Compound; Symmetry; System; Theory; Remark; Result; experimental value
tetragonal barium metatitanate; -; S_O (next to 1 Ti), dopant: S, 16.7%; GW (G0W0@r²SCAN); doubtful: the cell's symmetry or starting geometry may have kept it from a lower structure; "calculated max. energy gap near EF 1.740 eV; calculated energy of the lowest unoccupied state relative to the highest occupied state 1.740 eV"; BaTiO3 (P4mm): band gap 3.2 eV (undoped)
intermetallic SrLa2Ni9; R-3m; neutral V_Ni (site 2 of 3), 36-atom supercell; PBEsol; doubtful: the average over energy may be far from the value at the Fermi level itself, and can even change the other way; density of electronic states g(E) within roughly 0.4 eV on either side of the Fermi level 0.965 states/eV per atom; -
UO2Cl2; R-3m; -; LDA+U; -; harmonic average of the effective mass of holes over crystal directions 2.614 m_0; -
Li2TiN2 (lithium titanium nitride); P-3m1; neutral H_i, 45-atom supercell; AK13; -; "total spin moment per cell 1 Bohr magnetons; maximum site-projected spin moment 0.208 Bohr magnetons"; -
ZrCu2Ga; Fm-3m; (110) surface, 6.5 Å film; rev-vdW-DF2; -; E_vac − EF 4.63 eV; -
Sn2Ge3S2Se3; Cm; Pb_Ge (site 1 of 3), 1/9 substitution; r2SCAN; doubtful: the cells may differ in a second way, such as a distortion that only some of them made, so their differences needn't come from the stated change; substitution energy -1.14 eV; -
BaCaAs2; P-6m2; (11-20) surface, 9.4 Å film; HSE06; -; electron affinity χ 2.50 eV; -
LaAgAl4Ge2 (lanthanum silver aluminum germanide); R-3m; -; PBEsol; -; bulk modulus B0 82 GPa; -